Simulation summary

optB88-vdW//rev-vdW-DF2 run on NH2 adsorbed on Si-terminated TiSi2(111) (Strukturbericht C54) (remark: the same calculation in rev-vdW-DF2 missed its lab check) finished: energy of formation from NH3(g) and H2(g) = -0.77 eV
rev-vdW-DF2 run on atomic N adsorbate on the Al3Ti(110) surface with Al termination (remark: this method missed its lab check) finished: energy of formation from NH3(g) and H2(g) = -0.51 eV
optB88-vdW//rev-vdW-DF2 run on H adsorbed on the Si-terminated (112) surface of tetragonal MoSi2 with 14.5 preadsorbed O atoms per nm², 1.24 nm² cell (remark: the same calculation in rev-vdW-DF2 missed its lab check on clean surfaces; the surface itself rearranges; the layer has a lower arrangement that the search missed; may include a further rebuilding of the surface) finished: energy of formation from H2(g) = -0.68 eV, ΔE_ads relative to the clean surface (positive = weaker adsorption) = -0.14 eV
DFT (r2SCAN) run on F_i in a-Ga-Zn-O (Ga:Zn = 1:5), at a site where it rests at charge -1 as a fluoride ion, with F bonded to Zn at 2.00 Å, Zn at 2.14 Å, Zn at 2.37 Å, Fermi level at the conduction band minimum, against ½F2 (remark: a learned potential made the glass; not checked against measurements; one site in one model) finished: energy required to form the defect in charge state -1 = -3.15 eV
hybrid DFT (HSE06) run on interstitial H in amorphous InGaZnO4 of low density (4.75 g/cm³), mean over 3 sites with 3 In around the hydroxyl's O, Fermi level at the conduction band minimum, against ½H2 (remark: a learned potential made the glass; not checked against measurements) finished: energy required to form the defect in charge state +1 = -0.21 eV
rev-vdW-DF2 run on adsorbed CH3C(O)CHCC on Si-terminated CoSi2(111) (remark: this method missed its lab check; the surface itself rearranges) finished: reaction energy to form it from the gases CH4, H2O and H2 = 5.64 eV
DFT (r2SCAN) run on oxygen vacancy near the a-Al2O3/a-InGa3Zn2O8 interface, 5.0 Å into the amorphous InGa3Zn2O8 from interface 2, at a site bonded to 2 Ga + 2 Zn, Fermi level at the VBM of amorphous InGa3Zn2O8, against O2 molecules (remark: one site in one model; not checked against measurements) finished: formation energy of the +1 charge state = 2.36 eV, formation energy of the 0 charge state = 3.93 eV
HSE06 (relaxed in HSE06) run on N on O's site in amorphous In-Ga-Zn oxide (In:Ga:Zn = 5:1:6), at an O site originally bonded to Ga at 1.84 Å, In at 2.06 Å, In at 2.16 Å, Fermi level at the conduction band minimum, against ½N2 and ½O2 (remark: a learned potential made the glass; not checked against measurements, and a related check on crystals missed; one site in one model) finished: energy required to form the defect in charge state +1 = 5.75 eV, energy required to form the defect in charge state 0 = 4.64 eV, energy required to form the defect in charge state -1 = 3.92 eV
RPBE//rev-vdW-DF2 run on CH2NH2 adsorbed on Al-terminated θ-CuAl2(001) (remark: the same calculation in rev-vdW-DF2 missed its lab check) finished: reaction energy to form it from the gases CH4, NH3 and H2 = 0.92 eV
r2SCAN+rVV10//rev-vdW-DF2 run on MoNF adsorbed on Mo/N-terminated β-Mo2N(001) (remark: the same calculation in rev-vdW-DF2 missed its lab check) finished: formation energy referenced to solid Mo and gas-phase HF, NH3 and H2 = -0.85 eV
HISS run on O vacancy near the interface of amorphous Al2O3 on the (001) surface of bixbyite In2O3, 1.9 Å into the amorphous Al2O3 from interface 2, at a site bonded to 3 Al, Fermi level at the VBM of bixbyite In2O3, against O2 molecules (remark: one site in one model; not checked against measurements) finished: formation energy of the +1 charge state = 1.85 eV, formation energy of the 0 charge state = 6.44 eV
optB88-vdW//rev-vdW-DF2 run on Al(CH3)Br adsorbed on Mo(321) (remark: the same calculation in rev-vdW-DF2 missed its lab check; some starts fell apart, so it may be short-lived) finished: formation energy referenced to solid Al and gas-phase HBr, CH4 and H2 = -2.91 eV
optB88-vdW//rev-vdW-DF2 run on CHCHCCHCH* on Si-terminated HfSi(210) (cell axes b < c < a) (remark: the same calculation in rev-vdW-DF2 missed its lab check) finished: energy of formation from CH4(g) and H2(g) = 5.10 eV
optB88-vdW//rev-vdW-DF2 run on CCHCHCHCCHC adsorbed on the Rh(111) surface (remark: the same calculation in rev-vdW-DF2 missed its lab check) finished: energy of formation from CH4(g) and H2(g) = 6.91 eV
hybrid DFT (HSE06) run on interstitial O in amorphous In-Ga-Zn oxide (In:Ga:Zn = 1:4:1), at a site where it rests at charge 0 as a peroxide ion, with O bonded to Ga at 1.92 Å, Ga at 1.95 Å, and O bonded to Zn at 2.07 Å, In at 2.25 Å, Fermi level at the conduction band minimum, against ½O2 (remark: a learned potential made the glass; not checked against measurements, and a related check on crystals missed; a single hole may be bound too weakly; one site in one model) finished: energy required to form the defect in charge state -1 = -0.52 eV
rev-vdW-DF2 run on cyclic CH2CHCHCHCHCH adsorbed on the Ir(111) surface (remark: this method missed its lab check) finished: energy of formation from CH4(g) and H2(g) = 4.05 eV